When dimanganese phosphide (space group No. 129) is calculated with DFT-r2SCAN (remark: not the ground state; doubtful), the bulk modulus is 147 GPa. When Ir3Si (space group No. 123) is calculated with MACE-MPA-0 (machine-learned potential), the bulk modulus is 333 GPa. When Rb2BeO2 (space group I4/mmm) is calculated with DFT-PBEsol, the bulk modulus is 31 GPa. When CaAg2SiSe2S2 (space group No. 5) is calculated with HISS, the bulk modulus is 38 GPa.